When TaCu3S3Te [R3m] is calculated with r2SCAN+D3(BJ) (remark: doubtful: it includes the strain energy of another functional's geometry), the formation energy is -0.63 eV/atom.
When Zn3CdP8 [P1] is calculated with DFT-LDA (remark: doubtful: it includes the strain energy of another functional's geometry), the formation energy is -0.20 eV/atom.